Simulation summary

gas-phase ligand exchange TiCpCl3 + Si2H6 → TiHCpCl2 + SiH3SiH2Cl; ωB97X-D3(BJ); activation entropy at 298 K and 1 bar (from separated reactants, singlet path) -188.5 J/(mol K); zero-point contribution to the activation enthalpy (from separated reactants, singlet path) 6.8 kJ/mol
aqueous cleavage of the Si-O bond of SiF2-O in the ring SiF2O(SiH2O)3 (a cluster model of SiO2) by OH⁻, 3 further explicit waters, etchant at 1 mol/L, associative path; r²SCAN-D4/SMD//B3LYP-D4 (remark: this method missed its lab check); Gibbs energy barrier at 25 °C (largest rise from the reactants or any minimum reached first) 55.6 kJ/mol; log10 of the Eyring rate per bond in s⁻¹ (25 °C, 1 mol/L of etchant) 3.1
dissociative ionization of gaseous AsHBr into AsBr + H⁺ + 2 e⁻ by electron impact; CCSD(T)//ωB97X-D3(BJ) (remark: not checked against measurements); thermochemical threshold energy at 0 K 16.33 eV
gas-phase reaction Sb(NMe2)3 → SbH(NMe2)2 + MeN=CH2; transition-state theory on ωB97M(2)//PBE0-D3(BJ) (remark: not checked against measurements); log10 of the high-pressure rate constant in s⁻¹ (200 °C) -14.4; log10 of the high-pressure rate constant in s⁻¹ (300 °C) -9.5; log10 of the high-pressure rate constant in s⁻¹ (400 °C) -6.1